B3LYP-D4/C-PCM with no outer waters run on aqueous [Fe(C2H3O2)(OH)(H2O)4], octahedral, quintet, ligand bound by 1 carboxyl O; ligand, in any protonation state: acetate finished: Fe–O coordination distance for the bound carboxyl group = 2.098 Å, Fe–OOH distance = 1.955 Å, length of the shortest Fe–OH₂ bond = 2.246 Å, largest Fe–Ow bond distance = 2.299 Å